With r2SCAN, we obtain for a free-standing [110] nanowire (d = 0.46 nm) of diplatinum silicide (No. 139) (6 atoms/cell, cell formula Pt4Si2, 300 K, I ∥ wire axis) (remark: not checked against measurements; partly reconstructed from the ideal cut; another spin state competes) a ballistic conductance at E − EF = -0.2 eV of 1.18 G₀, a ballistic conductance at E − EF = -0.1 eV of 1.91 G₀, a ballistic conductance at E − EF = +0.1 eV of 2.79 G₀ and a ballistic conductance at E − EF = +0.2 eV of 2.83 G₀.

With r2SCAN, we obtain for a free-standing 0.94 nm diameter [111] nanowire of OsSi (Pm-3m) (28 atoms per repeat, as Os14Si14, 300 K, current along the wire) (remark: not checked against measurements) a G_ball of 6.52 G₀, a Sharvin conductance per unit cross section GSh/A of 0.723 ×10¹⁵ S/m², a ballistic conductance per unit area relative to bulk of 1.54 and a conductivity normalised by its bulk value at the same constant τ of 0.494.

With PBEsol on rescaled r²SCAN geometries, we obtain for a free-standing [110] nanowire (d = 0.8 nm) of OsAl (No. 221) (16 atoms/cell, cell formula Al8Os8, 300 K, I ∥ wire axis) (remark: not checked against measurements; partly reconstructed from the ideal cut; functionals differ widely on its moments; its moments gain little, and may vanish with more k-points) a ballistic conductance at E − EF = -0.2 eV of 5.05 G₀, a ballistic conductance at E − EF = -0.1 eV of 5.16 G₀, a ballistic conductance at E − EF = +0.1 eV of 4.45 G₀ and a ballistic conductance at E − EF = +0.2 eV of 3.57 G₀.

With PBEsol + non-self-consistent spin-orbit coupling on rescaled r²SCAN geometries, we obtain for a free-standing [100] nanowire (d = 0.73 nm) of palladium monosilicide (No. 62) (16 atoms/cell, cell formula Pd8Si8, 300 K, I ∥ wire axis) (remark: not checked against measurements; partly reconstructed from the ideal cut) a ballistic conductance at E − EF = -0.2 eV of 3.19 G₀, a ballistic conductance at E − EF = -0.1 eV of 3.11 G₀, a ballistic conductance at E − EF = +0.1 eV of 3.42 G₀ and a ballistic conductance at E − EF = +0.2 eV of 2.10 G₀.

With r2SCAN, we obtain for a free-standing [0001] nanowire (d = 1.06 nm) of Ni2Al3 (No. 164) (32 atoms/cell, cell formula Al19Ni13, 300 K, I ∥ wire axis) (remark: not checked against measurements) a ballistic conductance at E − EF = -0.2 eV of 7.37 G₀, a ballistic conductance at E − EF = -0.1 eV of 6.98 G₀, a ballistic conductance at E − EF = +0.1 eV of 7.94 G₀ and a ballistic conductance at E − EF = +0.2 eV of 6.62 G₀.

Calculations on a free-standing [111] nanowire (d = 0.56 nm) of nickel (No. 225) (14-atom repeat unit, axial transport at 300 K) with PBEsol (remark: not checked against measurements; a lower magnetic state may have been missed) yield a G_ball of 2.44 G₀, a Sharvin conductance per unit cross section GSh/A of 0.781 ×10¹⁵ S/m², a ballistic conductance per unit area relative to bulk of 0.429, a conductivity normalised by its bulk value at the same constant τ of 0.274 and a majority-spin fraction of the ballistic conductance of 37 %.

With PBEsol + non-self-consistent spin-orbit coupling on rescaled r²SCAN geometries, we obtain for a free-standing 0.94 nm diameter [100] nanowire of RhSi (Pnma) (28 atoms per repeat, as Rh14Si14, 300 K, current along the wire) (remark: not checked against measurements; partly reconstructed from the ideal cut) a ballistic conductance at E − EF = -0.2 eV of 2.42 G₀, a ballistic conductance at E − EF = -0.1 eV of 1.32 G₀, a ballistic conductance at E − EF = +0.1 eV of 2.36 G₀ and a ballistic conductance at E − EF = +0.2 eV of 1.67 G₀.

Calculations on a free-standing 0.63 nm diameter [0001] nanowire of Al3Ir (P63/mmc) (16 atoms per repeat, as Al12Ir4, 300 K, current along the wire) with r2SCAN (remark: not checked against measurements; partly reconstructed from the ideal cut; another spin state competes) yield a ballistic conductance at E − EF = -0.2 eV of 2.24 G₀, a ballistic conductance at E − EF = -0.1 eV of 2.58 G₀, a ballistic conductance at E − EF = +0.1 eV of 2.18 G₀ and a ballistic conductance at E − EF = +0.2 eV of 1.68 G₀.